Computed values

formula	symmetry	case	theory	remark	result
bare amorphous Al2O3	-	reaction SiMe3(NMe2) → SiMe3* + NMe2* (SiMe3(NMe2) = (dimethylamino)trimethylsilane), 1.11 nm² cell, gas at 10 Pa	transition-state theory on HSE06-D3(BJ)//r2SCAN+rVV10	r2SCAN+rVV10 missed its lab check on sticking probabilities; one patch of a glass that a learned potential made	Arrhenius activation energy of the reaction from the adsorbed state (250 °C) 0.33 eV; log10 of the rate constant of the reaction from the adsorbed state in s⁻¹ (250 °C) 9.0; log10 of the reverse rate constant in s⁻¹ (250 °C) 4.4; log10 of the forward rate per site in s⁻¹, ignoring the reverse reaction (250 °C) 4.3
dissociation of adsorbed C₂H₄ into adsorbed CH₂CH and H on Cu(111)	-	-	rev-vdW-DF2	this method missed its lab check	activation barrier from the adsorbed reactant 1.40 eV; energy of the transition state relative to the gas-phase reactant 0.98 eV
diamond-structure Si (Fd-3m) in which Sn replaces 0.781% of the atoms (N_Sn = 3.9×10²⁰ cm⁻³)	-	neutral dopants in a periodic supercell, undoped r2SCAN lattice parameters, without SOC	HSE06 on r2SCAN geometries	not checked against measurements	dopant scattering potential for electrons (rms matrix element times cell volume, between states 0.58 Å⁻¹ apart and 0.04 eV from the band edge) 8 eV Å³
the gas-phase dissociative electron attachment e⁻ + FeCpMe(CO) → FeMe(CO) + Cp⁻	-	-	B2GP-PLYP-D3(BJ)//ωB97X-D3(BJ)	not checked against measurements; spin-contaminated	thermochemical threshold energy at 0 K 1.12 eV
TiCl4 adsorbed on bare anatase TiO2(001)	-	coverage 0.78 per nm², intact	r2SCAN+rVV10	partly dissociated, with a bond stretched by over 18%; the real surface's reconstruction is left out; at best metastable, as a reacted form is lower in r2SCAN+rVV10; a bond of the surface opens	deformation energy of the surface 3.52 eV; deformation energy of the adsorbate 3.99 eV; interaction energy of the deformed adsorbate and surface -11.06 eV; nonlocal dispersion term of the adsorption energy -0.49 eV; zero-point energy change on adsorption 0.04 eV; highest harmonic wavenumber of the adsorbate 559 cm-1
InGaZnO₄ (amorphous, quench rate = 270 K/ps)	-	Ga atom (bonded to 4 O at 1.85 to 1.89 Å), pristine structure from quench run 6	r2SCAN meta-GGA	such values missed their lab check; a learned potential made the glass	quadrupole coupling C_Q of ⁷¹Ga 21.4 MHz; field-gradient asymmetry η 0.46
wurtzite AlN with Mg on 25% of the cation sites and Ta on 12.5% of the cation sites	-	(0001) film at -1% biaxial strain, one quasi-random Al30Mg12Ta6N48 cell	r2SCAN+rVV10	this method missed its lab check	electromechanical coupling kt² 11.0 %
gaseous GaCl2(NEtMe)	-	name: dichloro(ethylmethylamido)gallium	ωB97M-V without VV10//ωB97X-D3(BJ)	not checked against measurements	mean static electronic polarizability 15.2 Å³
amorphous In-Ga-Zn-O (In:Ga:Zn = 1:1:2)	-	O atom (bonded to 2 Ga and 2 Zn at 1.94 to 2.09 Å), pristine structure from quench run 6	r2SCAN with semicore states	such values missed their lab check; a learned potential made the glass	quadrupole coupling C_Q of ¹⁷O -1.63 MHz
gas-phase electron–GeBr₃I collision process yielding the GeBr₃⁺ fragment ion, a neutral I atom and 2 free electrons	-	-	CCSD(T)//ωB97X-D3(BJ)	not checked against measurements	thermochemical threshold energy at 0 K 10.47 eV
polar orthorhombic (Pca21) ZrO₂ with Ce on 6.25% of the cation sites	-	σ = 0, one Zr₃₀Ce₂O₆₄ SQS supercell, coherent polarization reversal with polar/spacer layer exchange	HSE06 on r2SCAN+rVV10 geometries	not checked against measurements	switching barrier 31.5 meV per formula unit
clean Mo(110) surface	-	reaction Mo(C6H6)2 → C12H11Mo* + H* (by C-H scission) at a full inhibitor layer of butanethiol (bound by BuSH → C4H9S* + ½ H2; 5.9 per nm²), less one molecule per cell,, 1.54 nm² of surface per supercell	r2SCAN+rVV10	not checked against measurements; a spectator ligand has slipped on or left its metal	activation barrier (from the adsorbed state) 3.16 eV
4H-SiC(0001) with H on all other sites	-	reaction NH2* → NH2(g) (desorption of a radical) at a surface Si atom, next to an H-covered Si atom, in-plane cell area 0.98 nm²	r2SCAN+rVV10	-	length of the Si-N bond before it breaks 1.71 Å
gas-phase reaction Ga(OtBu)3 + NH3 → Ga(NH2)(OtBu)2 + tBuOH	-	-	r2SCAN-D4//PBE0-D3(BJ)	not checked against measurements	reaction enthalpy at 298 K 29.4 kJ/mol
ZrNi2Si2	I4/mmm	-	GGA-PBEsol	not checked against measurements	squared Drude plasma energy (along a) 21.2 eV²; squared Drude plasma energy (along c) 39.9 eV²
near-interface oxygen vacancy in a-Al₂O₃/a-InGa₃Zn₂O₈	-	1.1 Å into the amorphous InGa3Zn2O8 from interface 1, total charge +1, reaction: H in the O vacancy → the vacancy + H on a nearby anion	HSE06 + transition-state theory with a kT/h prefactor	one path at one site in one model; not checked against measurements	log10 of the zero-point-corrected forward rate per second (at 125 °C) -2.3; log10 of the zero-point-corrected forward rate per second (at 400 °C) 4.1; log10 of the zero-point-corrected reverse rate per second (at 125 °C) 5.9; log10 of the zero-point-corrected reverse rate per second (at 400 °C) 9.0
transition state of the gas-phase ligand metathesis of Co(CH₂CHCH₂)(CO)₃ with SiH₂Cl₂ yielding CoCl(CO)₃ and SiH₂ClCH₂CHCH₂	-	on the singlet surface	ωB97X-D3(BJ)	-	magnitude of the imaginary frequency 129 cm-1; total Hirshfeld charge on the first reactant's atoms 0.46 e
gaseous SiMe(OH)3	-	name: trihydroxy(methyl)silane	ωB97M-V without VV10//ωB97X-D3(BJ)	not checked against measurements	mean static electronic polarizability 7.27 Å³
Si2N2O	Cmc21	vacancy of N next to interstitial H, charge -2, atom: N with 3 Si at 1.68 to 1.93 Å, 2.5 Å from the defect	r2SCAN meta-GGA	-	Bader charge of N (ground state) -2.27 e; change in the Bader charge of N (from the perfect crystal) 0.04 e
amorphous In-Ga-Zn oxide (In:Ga:Zn = 2:2:1)	-	Zn atom (bonded to 4 O; 3.67 Å from the defect) at interstitial H (charge -1; as H on metal; nearest metals In at 1.8 Å, In at 2.1 Å, Ga at 3.3 Å, Zn at 3.4 Å and In at 3.6 Å)	HSE06 on r2SCAN geometries	such values missed their lab check; a learned potential made the glass; usually not the lowest form at this charge	quadrupole coupling C_Q of ⁶⁷Zn 25.8 MHz
the aqueous cleavage of the Si-N bond of Si(NH2)3-NHSiH3 (a cluster model of silicon nitride) by HF with H3O⁺	-	3 further explicit waters, etchant at 1 mol/L, its parts already together, associative path	DLPNO-CCSD(T)/CBS//B3LYP-D4 plus ωB97M-V/SMD solvation	this method missed its lab check	Gibbs energy of the third intermediate relative to the separated reactants (adduct, 25 °C) -165.6 kJ/mol; Gibbs energy of the fourth intermediate relative to the separated reactants (adduct, 25 °C) -111.0 kJ/mol; Gibbs energy of the fifth transition state relative to the separated reactants (H transfer, 25 °C) -106.8 kJ/mol; Gibbs energy of the fifth intermediate relative to the separated reactants (adduct, 25 °C) -124.2 kJ/mol; Gibbs energy of the sixth transition state relative to the separated reactants (Si-N breaks, 25 °C) -106.5 kJ/mol; Gibbs energy of the product complex relative to the separated reactants (25 °C) -201.3 kJ/mol
hexagonal gallium nitride	-	substitutional arsenic on the nitrogen site (As_N), charge state +1, 1 unpaired electron, free-carrier scattering neglected, defect concentration 1×10²⁰ cm⁻³, directionally averaged	PBEsol (partly with r2SCAN force constants) + T-matrix and Boltzmann transport	the same calculation in r2SCAN missed its lab check on dopants that give free carriers; the defect's scattering is probably a little low; leaves out scattering by the defect's spin or reorientation; rough, as its electronic state depends on the k-points; sensitive to a small gap between the defect's levels	lattice thermal conductivity at 300 K (with only the defect's force-constant change) 102 W/(m K)
2H-tungsten disulfide	-	substitutional barium on the tungsten site (Ba_W)	DD-RSH-CAM	-	distance from the Ba atom to its nearest neighbour, S (charge 0) 2.64 Å; displacement of the Ba atom from the lattice site (charge 0) 0.76 Å; distance from the Ba atom to its nearest neighbour, S (charge -1) 2.66 Å; displacement of the Ba atom from the lattice site (charge -1) 0.59 Å; distance from the Ba atom to its nearest neighbour, S (charge -2) 2.75 Å; displacement of the Ba atom from the lattice site (charge -2) 0.02 Å
bare AlN(10-10)	-	ordered monolayer of the thiol C18H38S (R-SH → RS* + H*, R = octadecyl, H* on a surface anion), 2.59 molecules per nm², 2 per cell	optB88-vdW on rev-vdW-DF2 geometries	not checked against measurements	reaction energy per molecule (from the uncoated surface and the gas, negative if favourable) -5.08 eV